Calculated properties

With revPBE, we obtain for As substituting for N in wurtzite AlN (P63mc) (1 in 18) (remark: doubtful: it includes the strain energy of another functional's geometry) a substitution energy of 4.86 eV.

Calculations on a substitutional Al impurity at the Si site (site 3 of 6) in ordered Si₀.₅Ge₀.₅ (P1, triclinic) (site fraction 1/12) with rSCAN (remark: doubtful: it includes the strain energy of another functional's geometry) yield a substitution energy of 0.60 eV.

Calculations on a substitutional P impurity at the C site in CO₂Ti₂ (I4̄m2, tetragonal) (site fraction 1/5) with DFT-LDA (remark: doubtful: it includes the strain energy of another functional's geometry) yield a substitution energy of -1.85 eV.

Calculations on Ti substituting for W in WGeSi (I4mm) (1 in 9) with DFT (PBE) yield a substitution energy of -0.96 eV.

With DFT-LDA, we obtain for a substitutional Ni impurity at the Ag site in AgCl₂Li (I4₁/amd, tetragonal) (site fraction 1/8) a substitution energy of 1.14 eV.

Calculations on a substitutional La impurity at the Ba site in orthorhombic barium hydride (site fraction 1/8) with DFT (PBEsol) yield a substitution energy of 0.41 eV.

With DFT-LDA, we obtain for a substitutional Cd impurity at the Na site in rhombohedral sodium niobium oxide (R3c, rhombohedral) (site fraction 1/8) (remark: doubtful) a substitution energy of 2.56 eV.

With PET-OMAD-S+D3(BJ) (machine-learned potential), we obtain for As substituting for C in a sheet of C (1 in 54) a substitution energy of 4.13 eV.

With DFT-LDA, we obtain for a substitutional Be impurity at the Al site in chalcopyrite copper aluminium diselenide (site fraction 1/8) a substitution energy of 0.77 eV.

Calculations on B substituting for Sn in MgSnSb2 (R3m) (1 in 7) with WC (remark: doubtful: it includes the strain energy of another functional's geometry) yield a substitution energy of 1.89 eV.

Calculations on a substitutional S impurity at the Se site in beta-indium monoselenide (P6₃/mmc, hexagonal) (site fraction 1/16) with PET-OMat-S+D3(BJ) (machine-learned potential) yield a substitution energy of -0.20 eV.

With DFT (PBE), we obtain for a substitutional Sn impurity at the Sb site in AgCdSb (F4̄3m, cubic) (site fraction 1/8) (remark: doubtful) a substitution energy of 0.05 eV.

With DFT (r2SCAN), we obtain for a substitutional F impurity at the N site (next to 2 Hf and 4 Zr) in ordered Hf₀.₅Zr₀.₅N (P4/mmm, tetragonal) (doped at 1 in 16, biaxially strained by +1% in the (001) plane) (remark: doubtful: it includes the strain energy of another functional's geometry) a substitution energy of 0.59 eV.

Calculations on a substitutional Al impurity at the Sn site in ordered Ge₁.₅Sn₁.₅N₄ (R3̄m, rhombohedral) (site fraction 1/6) with DFT (PBEsol) yield a substitution energy of -1.85 eV.

With DFT (PBEsol), we obtain for a substitutional Mn impurity at the Cd site in zinc-blende cadmium telluride (site fraction 1/16) a substitution energy of 0.90 eV.

With MACE-MPA-0+D3(BJ) (machine-learned potential), we obtain for a substitutional Se impurity at the S site (site 2 of 4) in HfS₄Sn (P3m1, trigonal) (site fraction 1/16) a substitution energy of 0.26 eV.